| Crystal | Space group | System | Theory | Remark | Result |
|---|---|---|---|---|---|
| AuCuGa2O4 (gold copper gallium oxide) | P-6m2, #187 | - | DFT-r2SCAN | - | average electron effective mass 0.46 m0 |
| KNaCdTe2 | I-4m2 | - | GW (G₀W₀@r²SCAN) | - | computed band gap Eg 2.12 eV |
| ScGaCu2O4 | P-3m1 | 1 + 1 superlattice | DFT-r2SCAN | doubtful | mh* (harmonic average over directions) 2.304 m0 |
| Cd3Hg2S2Te3 | Imm2 | - | HLE17 | - | computed minimum direct energy gap 0.534 eV |
| MgTlO6I | P312, #149 | at 8 GPa | DFT-PBEsol | without LO-TO splitting | highest-frequency Γ mode without LO–TO splitting 722 cm-1 |
| Mg3ZnO4 (magnesium zinc oxide) | C2/m, #12 | at 4.5 GPa | DFT-HSE06 | - | computed band gap Eg 5.34 eV |
| intermetallic Nb2TiMo4 | R3m, #160 | - | DFT-PBEsol | - | minimum optical phonon frequency ω_min at the Γ point (imaginary modes negative) 154.9 cm-1; ρph(300 K) in the ab plane 11.76 micro-ohm cm; 300 K lattice-scattering resistivity along c 10.82 micro-ohm cm; electron-phonon coupling strength λ 0.326; mean free path le of conduction electrons at 300 K 8.792 nm |
| CdHfO3 | R-3 | +1.6% biaxial strain in the (10-10) plane | DFT-r2SCAN | - | average volume per atom 13.4 Å^3/atom |
| GeSiO4 | Cmmm, #65 | at 4 GPa | DFT-r2SCAN | - | computed minimum direct energy gap 4.166 eV |
| WNbC2 | Amm2 | - | AM05 | - | DOS within ~0.2 eV of EF 0.619 states/eV per atom |
| Ti2NbC2 (titanium niobium carbide) | C2/c, #15 | - | PET-OMat-S (machine-learned potential) | - | E_form -0.71 eV atom⁻¹ |
| CdHe2HfF6 | Fm-3m, #225 | - | DFT-PBEsol | - | total (electronic + ionic) dielectric constant 5.8 |